Calculated properties

When CaY3Co4C4 in P-42m is calculated with r2SCAN, the mass density is 5.30 g/cm³, the signed distance to the hull of all other phases (positive above) is 57 meV atom⁻¹, the cohesion energy is 5.58 eV per atom and the DOS at the Fermi level is 0.31 per eV per atom.
We ran r2SCAN+rVV10 on NdTiTe3 in C2/m and found that its mass density is 6.61 g/cm³, its signed distance to the hull of all other phases (positive above) is 19 meV atom⁻¹ and its DOS at the Fermi level is 0.24 per eV per atom.
We ran r2SCAN on Fe8Rh3Pd in I4/mmm and found that its mass density is 9.21 g/cm³, its signed distance to the hull of all other phases (positive above) is 32 meV atom⁻¹, its cohesion energy is 4.96 eV per atom and its DOS at the Fermi level is 0.56 per eV per atom.
When AgAlI4 in I-4 is calculated with r2SCAN, the mass density is 4.31 g/cm³, the signed distance to the hull of all other phases (positive above) is -38 meV atom⁻¹ and the cohesion energy is 2.57 eV per atom.
We ran optB86b-vdW on BiInTe in P-3m1 and found that its mass density is 6.65 g/cm³, its signed distance to the hull of all other phases (positive above) is 228 meV atom⁻¹ and its DOS at the Fermi level is 0.22 per eV per atom.
When Cs2PtHg in Cmcm is calculated with r2SCAN, the mass density is 7.49 g/cm³, the cohesion energy is 2.04 eV per atom and the DOS at the Fermi level is 0.197 per eV per atom.
When Cu3AlP2 in P3m1 (NSP calculation) is calculated with r2SCAN+rVV10, the mass density is 5.02 g/cm³, the cohesion energy is 4.15 eV per atom and the DOS at the Fermi level is 0.242 per eV per atom.
As measured, AlF3 (R-3c) has a cohesive energy of 5.35 eV per atom (heats of formation). As measured, AlF3 (trigonal, R-3c) has a density of 3.1 g/cm³. When AlF3 (aluminium trifluoride) in P41212 is calculated with r2SCAN, the mass density is 2.81 g/cm³, the signed distance to the hull of all other phases (positive above) is 230 meV atom⁻¹ and the cohesion energy is 5.20 eV per atom.
When Fe2Te3 (ferric telluride) in C2/m is calculated with r2SCAN+rVV10, the mass density is 7.10 g/cm³, the signed distance to the hull of all other phases (positive above) is 95 meV atom⁻¹, the cohesion energy is 3.48 eV per atom and the DOS at the Fermi level is 0.59 per eV per atom.
When TiPt3Sb5 in P1 is calculated with r2SCAN+rVV10, the mass density is 10.29 g/cm³, the signed distance to the hull of all other phases (positive above) is 86 meV atom⁻¹, the cohesion energy is 4.70 eV per atom and the DOS at the Fermi level is 0.10 per eV per atom.
When KBa5Hf4OsReO18 in P2/m is calculated with r2SCAN, the mass density is 8.36 g/cm³, the signed distance to the hull of all other phases (positive above) is 43 meV atom⁻¹ and the cohesion energy is 6.52 eV per atom.
When ScNb3Fe3CoAl16 in P4mm is calculated with r2SCAN, the mass density is 4.58 g/cm³, the signed distance to the hull of all other phases (positive above) is 75 meV atom⁻¹, the cohesion energy is 4.52 eV per atom and the DOS at the Fermi level is 0.37 per eV per atom.
When Lu2MnO3(CN2) in P-6m2 is calculated with r2SCAN+rVV10, the mass density is 7.01 g/cm³, the signed distance to the hull of all other phases (positive above) is 100 meV atom⁻¹ and the cohesion energy is 6.52 eV per atom.
When Fe2TiO5 (pseudobrookite, Cmcm) is measured, the density is 4.406 g/cm³ (X-ray). When Fe2TiO5 (iron(III) titanate) in C2/m is calculated with r2SCAN+U, the mass density is 3.96 g/cm³.
When SrIr5Ge3 in Pnma is calculated with r2SCAN, the mass density is 14.20 g/cm³, the signed distance to the hull of all other phases (positive above) is 52 meV atom⁻¹, the cohesion energy is 5.87 eV per atom and the DOS at the Fermi level is 0.28 per eV per atom.
We ran r2SCAN on Pd3Ge2O5 in Pmn21 and found that its mass density is 8.15 g/cm³, its signed distance to the hull of all other phases (positive above) is 161 meV atom⁻¹, its cohesion energy is 4.47 eV per atom and its DOS at the Fermi level is 0.36 per eV per atom.
We ran r2SCAN+rVV10 on Co2GaTaS6 in I41/amd and found that its mass density is 5.35 g/cm³, its signed distance to the hull of all other phases (positive above) is 140 meV atom⁻¹, its cohesion energy is 4.67 eV per atom and its DOS at the Fermi level is 0.34 per eV per atom.
We ran r2SCAN on La3Au5Si2 in Cmcm and found that its mass density is 10.44 g/cm³, its signed distance to the hull of all other phases (positive above) is 48 meV atom⁻¹, its cohesion energy is 4.65 eV per atom and its DOS at the Fermi level is 0.59 per eV per atom.
When RhMo2Te4 in P1 is calculated with r2SCAN+rVV10, the mass density is 7.61 g/cm³, the signed distance to the hull of all other phases (positive above) is 33 meV atom⁻¹, the cohesion energy is 4.30 eV per atom and the DOS at the Fermi level is 0.23 per eV per atom.
We ran r2SCAN on Zn2PN3 in P63mc and found that its mass density is 5.39 g/cm³, its signed distance to the hull of all other phases (positive above) is 51 meV atom⁻¹ and its cohesion energy is 3.94 eV per atom.
We ran r2SCAN+U on Cu8Cr4Ge7O24 in P-3m1 and found that its mass density is 6.00 g/cm³ and its signed distance to the hull of all other phases (positive above) is 95 meV atom⁻¹.
When OsSe6 in P21/c is calculated with r2SCAN+rVV10, the mass density is 6.48 g/cm³, the signed distance to the hull of all other phases (positive above) is 145 meV atom⁻¹, the cohesion energy is 3.52 eV per atom and the DOS at the Fermi level is 0.04 per eV per atom.
When ZnPdScF7 in P-1 is calculated with r2SCAN+rVV10, the mass density is 4.60 g/cm³, the signed distance to the hull of all other phases (positive above) is 32 meV atom⁻¹ and the cohesion energy is 4.55 eV per atom.
When Y5Si2 in Pmc21 is calculated with r2SCAN, the mass density is 4.34 g/cm³, the signed distance to the hull of all other phases (positive above) is 37 meV atom⁻¹, the cohesion energy is 4.84 eV per atom and the DOS at the Fermi level is 0.49 per eV per atom.